First-principles data

Formula, Case, Method, Remark, Result
La2Si2O7 (amorphous), "reaction Si-O + NH3 → Si-NH2 + H-O of one molecule with one Si-O bond, molecule-free reference, representative r(Si–O) = 1.71 Å, attacked Si bonded to 4 O, leaving O to 2 Si and 1 La at 88° and 127° to the bond", r2SCAN+rVV10, a learned potential made the glass, atoms-in-molecules (AIM) charge on the Si undergoing attack 3.19 e; net Bader charge on the departing O -1.65 e
organosilicate glass (SiCOH) with CH2 as a quarter of its bridges (modelled as Si32C16O48H32), "reaction Si-C + H2S → Si-SH + H-C of one molecule with one Si-C bond, at one 1.87 Å bond picked for a low transition state, with the attacked Si bonded to 2 O and 2 C, and the leaving C to 2 H and 2 Si at angles of 109°, 110° and 111° to the bond, with the molecule beside it, before it reacts", r2SCAN+rVV10, the glass is a bond-switching model, atoms-in-molecules (AIM) charge on the Si undergoing attack 3.03 e; net Bader charge on the departing C -1.45 e; Bader charge of the molecule-derived S 0.03 e; q_Bader(transferred H) -0.01 e
Si30C10O55H30 supercell representing OSG (SiCOH) with 1 terminal methyl per 3 Si, "reaction Si-CH3 + CH3OH → Si-OCH3 + CH4 of one molecule with one Si-CH3 bond, at one 1.83 Å bond picked as typical, with the attacked Si bonded to O at 1.61, O at 1.63, O at 1.65 and C at 1.83 Å, and the leaving C to 3 H and 1 Si at angles of 110°, 111° and 112° to the bond, with the molecule beside it, before it reacts", r2SCAN+rVV10, the glass is a bond-switching model, atoms-in-molecules (AIM) charge on the Si undergoing attack 3.14 e; net Bader charge on the departing C -0.81 e; Bader charge of the molecule-derived O -1.18 e; q_Bader(transferred H) 0.62 e
Hf2Si2O5N2 (amorphous), "reaction Si-O + H2 → Si-H + H-O of one molecule with one Si-O bond, product state for one representative 1.63 Å bond, attacked Si coordinated to 1 O and 3 N, leaving O coordinated to 2 Si at 132° to that bond", r2SCAN+rVV10, a learned potential made the glass; the attacked bond doesn't fully break, atoms-in-molecules (AIM) charge on the Si undergoing attack 3.05 e; net Bader charge on the departing O -1.58 e; q_Bader(attacking H of the molecule) -0.69 e; q_Bader(transferred H) 0.67 e
hydrogenated amorphous silicon carbide (SiC:H) with 42% H (modelled as Si40C44H60), "reaction Si-CH3 + HBr → Si-Br + CH4 of one molecule with one Si-CH3 bond, at one 1.89 Å bond picked for a low product, with the attacked Si bonded to 4 C, and the leaving C to 3 H and 1 Si at angles of 104°, 109° and 122° to the bond, with the molecule beside it, before it reacts", r2SCAN+rVV10, the glass is a bond-switching model, atoms-in-molecules (AIM) charge on the Si undergoing attack 2.78 e; net Bader charge on the departing C -0.74 e; Bader charge of the molecule-derived Br -0.25 e; q_Bader(transferred H) 0.20 e
silicon-rich hydrogenated amorphous silicon nitride (SiN:H) with 13% H (modelled as Si52N56H16), "reaction Si-N + HBr → Si-Br + H-N of one molecule with one Si-N bond, at one 1.74 Å bond picked for a low transition state and for a low product, with the attacked Si bonded to 2 N and 2 Si, and the leaving N to 1 H and 2 Si at angles of 113° and 138° to the bond, at the transition state", r2SCAN+rVV10, the glass is a bond-switching model; the attacked bond doesn't fully break, atoms-in-molecules (AIM) charge on the Si undergoing attack 1.42 e; net Bader charge on the departing N -1.85 e; Bader charge of the molecule-derived Br -0.42 e; q_Bader(transferred H) 0.31 e
Si30B8O72 model of borosilicate glass with four B for every 15 Si, "reaction Si-O + NH3 → Si-NH2 + H-O of one molecule with one Si-O bond, at one 1.63 Å bond picked for a low transition state and for a low product, with the attacked Si bonded to 4 O, and the leaving O to 1 B and 1 Si at an angle of 137° to the bond, at the transition state", r2SCAN+rVV10, the glass is a bond-switching model, atoms-in-molecules (AIM) charge on the Si undergoing attack 3.23 e; net Bader charge on the departing O -1.55 e; Bader charge of the molecule-derived N -1.53 e; q_Bader(transferred H) 0.57 e
amorphous Si-O-C network in which 9% of the atoms are C and none are H (model stoichiometry Si42C10O64), "reaction Si-C + HCl → Si-Cl + H-C of one molecule with one Si-C bond, product, representative 1.89 Å bond, attacked Si with 3 O + 1 C neighbours, leaving C with 4 Si neighbours at 107°, 114° and 117° to the bond", r2SCAN+rVV10, the glass is a bond-switching model, atoms-in-molecules (AIM) charge on the Si undergoing attack 3.16 e; net Bader charge on the departing C -2.07 e; Bader charge of the molecule-derived Cl -0.74 e; q_Bader(transferred H) -0.04 e